r²SCAN ΔSCF on HSE06 geometries gives a Si atom (bonded to 1 H at 1.50 Å, 1 O at 1.75 Å and 3 Si at 2.35 to 2.54 Å; bonded to the added H; 0.4 Å into the Si from the interface) at interstitial H (charge -1; 0.6 Å into the amorphous SiO2 from the interface) in a stack of SiO2 on Si(111) (remark: atoms' shifts narrowly missed their lab check; one small model of the interface; the frozen core made Si's shifts 12% too large in test molecules) a core-level Si 2p binding-energy shift (relative to the same atom without the defect) of -0.88 eV.